## Mg2CoIrSn2 (#115)
MACE-MPA-0 (machine-learned potential) results
Voigt–Reuss–Hill shear modulus: 20.15 GPa
aggregate Young's modulus Y (VRH): 55.46 GPa
E_mix (ref. MgCoSn and MgIrSn, both P4/nmm): 2.887 meV atom⁻¹
Voigt-Reuss-Hill Poisson ratio ν_VRH: 0.376

## Sr4Ti2MoRuO12 (#139)
PBEsol results
Voigt–Reuss–Hill shear modulus: 103.8 GPa
aggregate Young's modulus Y (VRH): 263.4 GPa
maximum phonon frequency at Γ (simulation cell): 788.4 cm-1
E_mix (ref. Sr2TiRuO6 and Sr2TiMoO6, both P4/mmm): -41.96 meV atom⁻¹
Voigt-Reuss-Hill Poisson ratio ν_VRH: 0.268
polycrystalline longitudinal elastic wave velocity vl: 7.507 km/s

## Pd2Sn3 (#194)
PET-OMat-S (machine-learned potential) results
Voigt–Reuss–Hill shear modulus: 21.85 GPa
aggregate Young's modulus Y (VRH): 60.26 GPa
elastic modulus C11: 104.8 GPa
elastic modulus C12: 83.69 GPa
elastic modulus C13: 58.97 GPa
elastic modulus C33: 133.8 GPa

## PdAg2GaF6 (P-1)
SevenNet-l3i5 (machine-learned potential) results
Voigt–Reuss–Hill shear modulus: 12.01 GPa
aggregate Young's modulus Y (VRH): 32.54 GPa
Voigt-Reuss-Hill Poisson ratio ν_VRH: 0.355
polycrystalline longitudinal elastic wave velocity vl: 2.997 km/s
aggregate shear-wave velocity VS: 1.422 km/s
elastic Debye temperature θD: 197.0 K

## Ag7In3 (#12)
PET-OMat-S (machine-learned potential) results
Voigt–Reuss–Hill shear modulus: 15.45 GPa
aggregate Young's modulus Y (VRH): 43.15 GPa
Voigt-Reuss-Hill Poisson ratio ν_VRH: 0.396
polycrystalline longitudinal elastic wave velocity vl: 3.089 km/s
aggregate shear-wave velocity VS: 1.281 km/s
elastic Debye temperature θD: 160.6 K

## Nb2Rh3Zn (#123)
SevenNet-l3i5 (machine-learned potential) results
Voigt–Reuss–Hill shear modulus: 46.21 GPa
aggregate Young's modulus Y (VRH): 127.8 GPa
elastic modulus C11: 229.7 GPa
elastic modulus C12: 133.2 GPa
elastic modulus C13: 170.8 GPa
elastic modulus C33: 253.5 GPa

## BaCuBiAs (P4/nmm)
SevenNet-0 (machine-learned potential) results
Voigt–Reuss–Hill shear modulus: 13.61 GPa
aggregate Young's modulus Y (VRH): 35.59 GPa
elastic modulus C11: 64.58 GPa
elastic modulus C12: 27.75 GPa
elastic modulus C13: 16.50 GPa
elastic modulus C33: 39.61 GPa

## HfWN (#156)
PET-OMat-S (machine-learned potential) results
Voigt–Reuss–Hill shear modulus: 107.2 GPa
aggregate Young's modulus Y (VRH): 279.0 GPa
elastic modulus C11: 381.6 GPa
elastic modulus C12: 126.2 GPa
elastic modulus C13: 173.2 GPa
elastic modulus C33: 409.0 GPa

## Cs2SbOF5 (I4mm)
SevenNet-0 (machine-learned potential) results
Voigt–Reuss–Hill shear modulus: 5.30 GPa
aggregate Young's modulus Y (VRH): 13.80 GPa
elastic modulus C11: 17.90 GPa
elastic modulus C12: 8.20 GPa
elastic modulus C13: 8.15 GPa
elastic modulus C33: 19.70 GPa

## La8As4Sb3P (#139)
PET-MAD-S 1.6 (machine-learned potential) results
Voigt–Reuss–Hill shear modulus: 38.61 GPa
aggregate Young's modulus Y (VRH): 94.21 GPa
maximum phonon frequency at Γ (simulation cell): 201.2 cm-1
E_mix (ref. La2AsSb and La2AsP, both P4/mmm): 3.055 meV atom⁻¹
Voigt-Reuss-Hill Poisson ratio ν_VRH: 0.220
polycrystalline longitudinal elastic wave velocity vl: 4.227 km/s

## GaAl5P4As2 (P3m1)
GFN1-xTB (tight binding) results
Voigt–Reuss–Hill shear modulus: 34.52 GPa
aggregate Young's modulus Y (VRH): 88.49 GPa
elastic modulus C11: 120.3 GPa
elastic modulus C12: 43.62 GPa
elastic modulus C13: 37.83 GPa
elastic modulus C33: 129.2 GPa

## Ti5Cu2Ni (#139)
MACE-MPA-0 (machine-learned potential) results
Voigt–Reuss–Hill shear modulus: 39.73 GPa
aggregate Young's modulus Y (VRH): 107.5 GPa
maximum phonon frequency at Γ (simulation cell): 242.1 cm-1
Voigt-Reuss-Hill Poisson ratio ν_VRH: 0.353
polycrystalline longitudinal elastic wave velocity vl: 5.373 km/s
aggregate shear-wave velocity VS: 2.562 km/s

## In2Al4N3P3 (Cm)
PET-OMAD-S (machine-learned potential) results
Voigt–Reuss–Hill shear modulus: 41.77 GPa
aggregate Young's modulus Y (VRH): 110.0 GPa
Voigt-Reuss-Hill Poisson ratio ν_VRH: 0.316
empirically estimated Vickers hardness: 6.307 GPa

## FrLiMgTe2 (#119)
PET-MAD-S 1.6 (machine-learned potential) results
Voigt–Reuss–Hill shear modulus: 13.64 GPa
aggregate Young's modulus Y (VRH): 33.00 GPa
elastic modulus C11: 42.52 GPa
elastic modulus C12: 5.51 GPa
elastic modulus C13: 10.30 GPa
elastic modulus C33: 33.48 GPa

## Pt8Pd (I4/mmm)
EAM (force field) results
Voigt–Reuss–Hill shear modulus: 63.43 GPa
aggregate Young's modulus Y (VRH): 177.1 GPa
elastic modulus C11: 375.9 GPa
elastic modulus C12: 221.2 GPa
elastic modulus C13: 253.3 GPa
elastic modulus C33: 345.0 GPa

## InAlGa2P3As (#6)
PET-OMat-S (machine-learned potential) results
Voigt–Reuss–Hill shear modulus: 39.96 GPa
aggregate Young's modulus Y (VRH): 100.3 GPa
E_mix (ref. InGa3P3As and InAl3P3As, both Pm): -1.739 meV atom⁻¹
Voigt-Reuss-Hill Poisson ratio ν_VRH: 0.255
empirically estimated Vickers hardness: 6.034 GPa
polycrystalline longitudinal elastic wave velocity vl: 5.463 km/s

## Sc3HfC2Sb2 (#156)
PET-OMat-S (machine-learned potential) results
Voigt–Reuss–Hill shear modulus: 64.81 GPa
aggregate Young's modulus Y (VRH): 161.7 GPa
elastic modulus C11: 193.0 GPa
elastic modulus C12: 69.24 GPa
elastic modulus C13: 56.68 GPa
elastic modulus C33: 208.7 GPa

## Mg4Hf4Sb3As (#38)
PET-OMat-S (machine-learned potential) results
Voigt–Reuss–Hill shear modulus: 30.93 GPa
aggregate Young's modulus Y (VRH): 80.36 GPa
maximum phonon frequency at Γ (simulation cell): 260.0 cm-1
E_mix (ref. MgHfSb and MgHfAs, both I4/mmm): 13.59 meV atom⁻¹
Voigt-Reuss-Hill Poisson ratio ν_VRH: 0.299
polycrystalline longitudinal elastic wave velocity vl: 3.750 km/s

## ReCr5 (P-1)
PET-OMat-S (machine-learned potential) results
Voigt–Reuss–Hill shear modulus: 119.9 GPa
aggregate Young's modulus Y (VRH): 307.5 GPa
Voigt-Reuss-Hill Poisson ratio ν_VRH: 0.283
polycrystalline longitudinal elastic wave velocity vl: 6.259 km/s
aggregate shear-wave velocity VS: 3.445 km/s
elastic Debye temperature θD: 496.2 K

## Zn12In (#139)
PET-OMat-S (machine-learned potential) results
remark: doubtful: it relaxed to a cell whose proportions differ from the given one's by over 8%
Voigt–Reuss–Hill shear modulus: 10.57 GPa
aggregate Young's modulus Y (VRH): 29.95 GPa
elastic modulus C11: 79.68 GPa
elastic modulus C12: 52.55 GPa
elastic modulus C13: 52.89 GPa
elastic modulus C33: 67.19 GPa

## Pb2CN2Cl2 (#12)
r2SCAN results
Voigt–Reuss–Hill shear modulus: 15.03 GPa
aggregate Young's modulus Y (VRH): 40.07 GPa
Voigt-Reuss-Hill Poisson ratio ν_VRH: 0.333
polycrystalline longitudinal elastic wave velocity vl: 3.214 km/s
aggregate shear-wave velocity VS: 1.609 km/s
elastic Debye temperature θD: 193.4 K

## Ti5GeSb2 (#140)
PET-OMat-S (machine-learned potential) results
Voigt–Reuss–Hill shear modulus: 56.92 GPa
aggregate Young's modulus Y (VRH): 146.6 GPa
elastic modulus C11: 211.6 GPa
elastic modulus C12: 82.63 GPa
elastic modulus C13: 65.92 GPa
elastic modulus C33: 189.3 GPa

## Ta2W3CrN6 (#12)
PET-OMat-S (machine-learned potential) results
Voigt–Reuss–Hill shear modulus: 217.0 GPa
aggregate Young's modulus Y (VRH): 541.3 GPa
maximum phonon frequency at Γ (simulation cell): 621.7 cm-1
Voigt-Reuss-Hill Poisson ratio ν_VRH: 0.247
polycrystalline longitudinal elastic wave velocity vl: 6.709 km/s
aggregate shear-wave velocity VS: 3.888 km/s

## CdZn2SSe2 (#8)
HSE06 results
Voigt–Reuss–Hill shear modulus: 25.30 GPa
aggregate Young's modulus Y (VRH): 66.69 GPa
Voigt-Reuss-Hill Poisson ratio ν_VRH: 0.318
polycrystalline longitudinal elastic wave velocity vl: 4.336 km/s
aggregate shear-wave velocity VS: 2.240 km/s
elastic Debye temperature θD: 259.7 K